Calculations on pyrochlore cadmium pyroniobate with HSE06 hybrid DFT yield a formation energy of -2.19 eV/atom.

With HSE06 hybrid DFT, we obtain for In2AsP (P-4m2) a calculated least direct gap of 0.89 eV and a calculated band gap with spin-orbit coupling of 0.80 eV.

Calculations on GaGeI (Cmcm) with r2SCAN+rVV10 yield a density of 4.98 g/cm³, an energy above competing phases of -8 meV/atom and a cohesive energy of 3.13 eV/atom.

Calculations on YCoSi2 (Cmcm) with phonons alone in PBEsol, at 300 K yield a mean free path of electrons at 300 K of 5.4 nm.

Calculations on Tc2N (P6_3/mmc) with phonons alone in r2SCAN, at 300 K yield a mean free path of electrons at 300 K in r2SCAN, with any correction for spin-orbit coupling of 4.3 nm and a phonon-limited resistivity at 300 K in r2SCAN, with any correction for spin-orbit coupling of 25.30 μΩ cm.

With r2SCAN+rVV10, we obtain for kesterite-type Cu2ZnSiTe4 a lattice thermal conductivity in its best direction at 300 K by the Boltzmann equation in r2SCAN of 8.83 W/(m K).

With r2SCAN+U, we obtain for NiMnP2O7 (C2) a bulk modulus of 137 GPa.

Calculations on NaCu3Se2 (C2/m) with HSE06 hybrid DFT yield a formation energy of -0.52 eV/atom.